When the reaction Si-H + HBr → Si-Br + H2 of one molecule with one Si-H bond in hydrogenated amorphous silicon carbonitride (SiCN:H) with 39% H (modelled as Si36N22C28H54) (at one 1.49 Å bond picked for a low product, with the attacked Si bonded to 1 H and 3 N, and the leaving H to 1 Si) is calculated with r²SCAN on r²SCAN+rVV10 geometries (remark: the same calculation in r2SCAN+rVV10 missed its lab check on reaction energies; the glass is a bond-switching model), the reaction energy (from the free gas and the empty glass, with the by-product removed to the gas, negative if favourable) is -0.96 eV. We ran r²SCAN+rVV10 on the reaction 2 As (top layer) → As2(g) + a dimer vacancy (desorption of a group V dimer) at the two atoms of one dimer (bare As and bare As) on clean AlAs(001)-c(4×4)β surface (the dimer is the middle one of its block, 1.28 nm² cell) (remark: not checked against measurements; for the first to leave a perfect terrace) and found that its reaction energy (to the separated products) is 4.51 eV. When cyclo[CH(O)CHCHCHCHCH]* → C<sub>6</sub>H<sub>6</sub>* + O* on Mo(111) is calculated with rev-vdW-DF2 (remark: not checked against measurements), the reaction energy (each species adsorbed separately) is -1.16 eV. We ran r²SCAN+rVV10//rev-vdW-DF2 on the reaction NH2* → NH* + H* on Si-terminated tetragonal MoSi2(112) (remark: not checked against measurements) and found that its reaction energy (each species adsorbed separately) is -0.12 eV. When the reaction HF* → F* + H* on Al/Co-terminated CoAl(110) is calculated with r²SCAN+rVV10//rev-vdW-DF2 (remark: not checked against measurements; the slab's lower magnetic state isn't used), the reaction energy (each species adsorbed separately) is -1.61 eV. We ran rev-vdW-DF2//r²SCAN+rVV10 on the reaction O-H* + Mo(MeCp)(CO)2(NO) → O-Mo(CO)2(NO)* + MeCpH (Mo(MeCp)(CO)2(NO) = dicarbonyl(methylcyclopentadienyl)(nitrosyl)molybdenum) on hydroxylated m-ZrO<sub>2</sub>(-111) surface (4.5 bridging OH/nm²) (1.33 nm² cell) (remark: not checked against measurements) and found that its reaction energy (from the separated reactants to the adsorbed products) is 0.03 eV, its reaction energy (from the separated reactants to the separated products) is 0.33 eV and its desorption energy of the gaseous product is 0.30 eV. We ran r²SCAN+rVV10 on the reaction Si-O + HF → Si-F + H-O of one molecule with one Si-O bond in low-density amorphous SiO<sub>2</sub> (mean over 3 typical bonds) (remark: this method missed its lab check on reaction energies; the glass is a bond-switching model; at some sites the attacked bond doesn't fully break) and found that its reaction energy (from the free gas and the empty glass, negative if favourable) is 0.31 eV. When the reaction Si(nBu)(OH)3 → C4H11O3Si* + H* (by O-H scission, opening one of the surface's Si-N bonds; Si(nBu)(OH)3 = butyltrihydroxysilane) on amorphous Si<sub>3</sub>N<sub>4</sub> with surface densities of 4.3 NH<sub>2</sub> and 4.3 NH per nm² (1.16 nm² cell) is calculated with optB88-vdW//r²SCAN+rVV10 (remark: not checked against measurements; its edge-sharing tetrahedra may be unusually reactive; one patch of a glass that a learned potential made; the slab has a lower form), the reaction energy (from the separated reactants to the adsorbed products, with the surface annealed) is -2.19 eV.